First-principles data

Calculations on Al-site Zn complexed with H in an interstitial position in alpha-Al$_2$O$_3$ (charge -1, spin 1/2, about C3 symmetry, nucleus: O with 4 Al at 1.82 to 2.03 Å, 4.27 Å from the atom with the most spin, mean of 3 alike) with r²SCAN on HSE06 geometries (remark: this charge is never the stable one) yield a quadrupolar coupling constant χ of oxygen-17 of 2.10 MHz and a ∫(ρ↑ − ρ↓) dV over the atom's Voronoi cell of 0.003 electrons. Calculations on ScCp adsorbed on Al/Sc-terminated Al3Sc(111) precovered with 6.9 Sc per nm² (1.16 nm² cell) with RPBE//rev-vdW-DF2 (remark: the same calculation in rev-vdW-DF2 missed its lab check on clean surfaces) yield a formation energy relative to Sc(s), CH$_4$(g) and H$_2$(g) of 4.24 eV and a shift in adsorption energy vs. the clean surface (positive if weaker) of -0.44 eV. Calculations on Mg-site Re in ordered Mg$_{0.125}$Zn$_{0.875}$Se (No. 216) (an ordered alloy) with DD-RSH-CAM yield a Re–Se nearest-neighbour bond length for charge +3 of 2.33 angstrom, a displacement of Re from the lattice site in charge state +3 of 0.02 angstrom, a Re–Se nearest-neighbour bond length for charge +2 of 2.37 angstrom, a displacement of Re from the lattice site in charge state +2 of 0.02 angstrom, a Re–Se nearest-neighbour bond length for charge +1 of 2.41 angstrom and a displacement of Re from the lattice site in charge state +1 of 0.01 angstrom. Calculations on W on Hf's site next to interstitial H in monoclinic HfO2 (P21/c) (net spin 2 μB at charge +1 and 1 μB at charge 0, in a metastable form at charge +1) with HISS (remark: one vibration describes it poorly; the host also self-traps holes; such values missed their lab check) yield a luminescence band width at 0 K for capture of a hole by the defect with charge 0 of 0.55 eV. Calculations on the aqueous cleavage of the Mo-O bond of MoO2(OH)-OMoO2OH (a cluster model of MoO3) by F⁻ (3 further explicit waters, etchant at 1 mol/L, a path on which the metal first binds the new group) with r²SCAN-D4/SMD//B3LYP-D4 (remark: this method missed its lab check; includes the metal's uptake of water; the metal may hold too few waters; forms with a further bridge, which can be much lower, were left out) yield a ΔG(INT) relative to isolated reactants (bond unbroken, new metal-bound group other than H₂O, T = 25 °C) of -61.4 kJ mol⁻¹, a Gibbs free energy of TS2 (Mo–O bond cleavage with H transfer) relative to the separated reactants at 25 °C of -38.6 kJ mol⁻¹ and a free energy of the product complex with respect to the isolated reactants at 25 °C of -43.2 kJ mol⁻¹. With harmonic transition-state theory on optB88-vdW//rev-vdW-DF2, we obtain for the reaction CH3CHCHC* → CH2CHCHC* + H* on Pt(111) (remark: the same calculation in rev-vdW-DF2 missed its lab check on barriers; the barrier may be too low, as DFT didn't follow the whole path) a log10 of the forward rate constant in s⁻¹ at 200 °C of 6.6, a log10 of the forward rate constant in s⁻¹ at 300 °C of 7.8, a log10 of the forward rate constant in s⁻¹ at 400 °C of 8.7 and a log10 of the reverse rate coefficient in s⁻¹ per surface site at 300 °C, for unit coverages of the reacting species of 7.6. With r²SCAN+rVV10, we obtain for the reaction H* + H* → H2(g) (recombinative desorption) at two bonded surface atoms (Al-H and As-H) on otherwise clean AlAs(110) (1.36 nm² cell) a H–H separation in the transition state (bond formed in the reaction) of 1.26 angstrom, a saddle-point distance R(Al···H) of the bond broken in the reaction of 1.65 angstrom, a saddle-point distance R(As···H) of the bond broken in the reaction of 1.74 angstrom and a saddle-point imaginary-mode frequency (lower bound) of 841 cm-1. With r2SCAN meta-GGA, we obtain for an In atom (bonded to 5 O; 2.67 Å from the defect) at interstitial H (charge +1; as a hydroxyl; nearest metals Zn at 2.3 Å, Zn at 2.6 Å, In at 2.7 Å, Ga at 2.7 Å and Zn at 2.7 Å) in a-InGaZnO$_4$ model prepared by cooling at 270 K/ps (remark: not checked against measurements; a learned potential made the glass; without the cell's charged background, about 0.2 eV higher per unit of positive charge; with the core hole its sign may differ) an initial-state In 1s core-level shift (CLS) from the mean In binding energy in the defect-free film of 0.42 eV and an initial-state contribution to the In 1s binding energy shift, referenced to the same atom with no defect present of 0.36 eV. With r²SCAN+rVV10, we obtain for InMe3 adsorbed on graphite(0001) (coverage 0.77 per nm², intact) a deformation energy of the surface of 0.00 eV, an adsorbate contribution to the deformation energy of 0.02 eV, an interaction energy of the deformed adsorbate and surface of -0.65 eV and a nonlocal dispersion component of E$_{ads}$ of -0.41 eV. With DD-PBE0 on HSE06 geometries, we obtain for Ga-site Li complexed with Ga-site Sc in GaN (charge -1, spin 1/2, about C1 symmetry, nucleus: Ga with 4 N at 1.93 to 1.95 Å, 1.94 Å from the atom with the most spin, the higher in isotropic coupling's size of 2 such) (remark: the isotropic part lacks core polarization) a ⁶⁹Ga isotropic hyperfine coupling of -95.8 MHz and a ⁶⁹Ga anisotropic hyperfine parameter b (A∥ = a + 2b) of -0.89 MHz. With transition-state theory on r²SCAN+rVV10, we obtain for a single Ni adatom on Cu(100) under 1.5% of biaxial compression (remark: not checked against measurements) a hop frequency per pathway in the easiest direction at 25 °C of 94 s⁻¹, a hop frequency per pathway in the easiest direction at 100 °C of 13000 s⁻¹, a hop frequency per pathway in the easiest direction at 250 °C of 3.4e+06 s⁻¹ and a hop frequency per pathway in the easiest direction at 400 °C of 7.4e+07 s⁻¹. Calculations on N substituting for O, with H added, near the a-HfO$_2$/a-InGaZn$_4$O$_7$ interface (0.5 Å into the amorphous InGaZn4O7 from interface 1) with r2SCAN meta-GGA (remark: one site in one model; the passivant doesn't stay bonded at the defect; its depth differs with its charge; this method missed its lab check) yield an O-H bond length, charge state +6 of 1.011 angstrom, an ω$_e$ of the O-H stretch, charge state +6 of 2857 cm-1 and a harmonic O–D stretching frequency, charge state +6 of 2080 cm-1. With HSE06-D3(BJ) on r²SCAN+rVV10 geometries, we obtain for a bilayer of GaSe-type Ga2SSe (Se-Ga-Ga-S from the bottom) on GaS in AbbA CaaC stacking (sites lettered from the bottom, anions in capitals, strained to a common lattice) (remark: not checked against measurements) a change in electrostatic potential from the bottom vacuum to the top vacuum of -199.1 mV. Calculations on the reaction Ir(C2H4)2(acac)* → Ir(CH3C(O)CHC(CH2)O)(C2H4)2* + H* on Ir(100) (acac: acetylacetonate) with harmonic transition-state theory on RPBE//rev-vdW-DF2 (remark: it probably has a faster way to split) yield a log10 of the forward rate constant in s⁻¹ at 200 °C of 6.3, a log10 of the forward rate constant in s⁻¹ at 300 °C of 7.4, a log10 of the forward rate constant in s⁻¹ at 400 °C of 8.3 and a log₁₀ of the surface reaction probability per collision from the gas phase at 300 °C of -6.5. With HSE06 on r²SCAN geometries, we obtain for a Ga atom (bonded to 5 O; 2.66 Å from the defect) at interstitial H (charge -1; as a hydroxyl; nearest metals Ga at 2.6 Å, Ga at 2.7 Å, In at 2.7 Å, In at 2.8 Å and In at 3.2 Å) in a-In–Ga–Zn–O with cation ratio In:Ga:Zn = 3:1:1 (remark: such values missed their lab check; a learned potential made the glass; metals trap two of the electrons, and in HSE06 such forms are almost never as stable as charge +1) a ⁷¹Ga QCC (C_Q) of -17.8 MHz. With r²SCAN on r²SCAN+rVV10 geometries, we obtain for 2H-WSe$_2$:Cl (P63/mmc, [Cl] = 5.0×10²⁰ cm⁻³, 1.56% of Se sites) (bulk layered crystal, periodic array of neutral dopants, at the undoped r2SCAN+rVV10 lattice, no spin-orbit coupling) (remark: not checked against measurements) a doping-induced valence band edge shift (aligned at the host cores) of -0.022 eV, a Bloch character retained by the valence band edge of 99 %, a Cl-projected weight of the valence-band edge of 0.1 %, a ΔE$_{CBM}$ (doped minus undoped, host cores aligned) of -0.056 eV, a Bloch spectral weight of the CB edge of 93 % and a Cl character at the bottom of the conduction band of 2.1 %. With rev-vdW-DF2//r²SCAN+rVV10, we obtain for H$_2$/fluorinated rutile-SnO$_2$(110) (F_t 4.7 nm⁻², F_br 4.7 nm⁻²) (coverage 0.78 per nm², intact) (remark: not checked against measurements; depends on the slab's thickness) a binding energy to the surface (negative if bound) of -0.07 eV. With rev-vdW-DF2, we obtain for gaseous ZnC12H37N5Si3, the monomer of Zn2(C6H19N4Si)2(hmds)2 (C6H19N4Si has SMILES CN(C)[Si]([NH-])(N(C)C)N(C)C) (from the crystal with space group P21/c, 2 formula units per primitive cell) a permanent electric dipole moment (μ) of 1.31 D. Calculations on a vacant O site near the interface of orthorhombic-phase Hf$_{0.5}$Zr$_{0.5}$O$_2$(100) on amorphous Al$_2$O$_3$ (5.9 Å into the orthorhombic Hf0.5Zr0.5O2 from interface 1, total charge 0, reaction: among the atoms of the O vacancy + H2, a step that breaks Zr-H and Hf-H and forms Hf-H) with RPBE (remark: one path at one site in one model; the start was held apart, and is no minimum; not checked against measurements) yield an energy of the initial state with respect to the neutral site plus free H$_2$ of 0.17 eV. With RPBE//r²SCAN+rVV10, we obtain for the reaction O(surface) + 1/2 S2(g) → S(surface) + 1/2 O2(g) on initially bare α-MoO3(010), after replacing 5.4 O per nm² by S (1.29 nm² cell) (remark: not checked against measurements; the slab may be too thin) an average ΔE of reaction over the coverage range from zero to the present coverage of 1.67 eV. With r²SCAN+rVV10, we obtain for the reaction Si-H + HBr → Si-Br + H2 of one molecule with one Si-H bond in silicon-rich a-SiN:H ([H] = 13 at.%, cell composition Si$_{52}$N$_{56}$H$_{16}$) (at one 1.48 Å bond picked as typical, with the attacked Si bonded to 1 H and 3 N, and the leaving H to 1 Si, before the molecule comes) (remark: the glass is a bond-switching model) a q$_{Bader}$(attacked Si) of 2.99 e and an atoms-in-molecules (AIM) net charge of the leaving hydrogen of -0.67 e. With r2SCAN meta-GGA, we obtain for an extra B atom in amorphous Ru50Ta50 (in one cell, at the highest saddle of the easiest endless path, with nearby atoms Ru 2.02, Ru 2.09, Ta 2.24, Ta 2.26, Ta 2.28, Ta 2.74, Ta 2.84 Å away) (remark: a learned potential made the glass) an atoms-in-molecules (AIM) net charge on the B atom of -0.81 e, a partial atomic volume Ω_B (rough estimate) of 8.8 Å^3 and a greatest distance moved by a host atom (one of the ruthenium atoms) of 0.47 angstrom. Calculations on the band of the Si-O stretch of O bonded to Hf and Si (mixed with the Hf-O stretch of O bonded to Hf and Si; one mode per cell) at the reacting site before the step O-HfCl3* + H → O-HfCl2* + HCl (earlier: HfCl4 binds at O-H and loses Cl as HCl) on α-cristobalite SiO$_2$(101) surface with 4.9 single silanol groups per nm² (1.6 nm² cell) with DFT (PBEsol) (remark: such values missed their lab check in r2SCAN+rVV10) yield a harmonic vibrational wavenumber ν̃ of 1008 cm-1. Calculations on the band of the Si-F stretch of F bonded to Si (one mode per cell) at the reacting site before the step F* + SiF3* → SiF4 (earlier: SiF4 dissociates at its bond to F) on bare Mo(110) (1.1 nm² cell) with DFT (PBEsol) (remark: such values missed their lab check in r2SCAN+rVV10) yield a harmonic vibrational wavenumber ν̃ of 875 cm-1.